Simulation summary

Formula  System  Theory  Remark  Total integrated IR intensity of their stretching bands before the step (out-of-plane polarization) [km/mol]
Si(100)-(2×1) with the dangling bond of each dimer atom saturated by H  those unreacted Si-H bonds that were held in place (4 per cell) around the step Si-H* + SiCl4 → Si-SiCl3* + HCl, 1.2 nm² cell  finite-field PBEsol  not checked against measurements; each bond is taken as a local mode  55